{"compound": "ZnPbPAs", "space_group": "P3m1", "method": "PBEsol", "compression modulus [GPa]": 56}